First-principles data

crystal & case & method & O–H bond length for the most positively charged H [Å] & ZPE [kJ mol⁻¹] & CN of Bi \\
\hline
aqueous [Bi(C2H8N2)(OH)(H2O)4]²⁺ & distorted pentagonal bipyramidal, singlet, ligand bound by 2 amine N; ligand, in any protonation state: ethylenediamine & B3LYP-D4/C-PCM with no outer waters & 0.972 & 583.7 & 7 \\